DFT results

When In2Sb in P63/mmc is calculated with r2SCAN meta-GGA, the energy of formation is 0.01 eV/atom.
We ran HISS on monoclinic Al3 Nb1 V2 in No. 12 and found that its calculated band gap is 0.00 eV.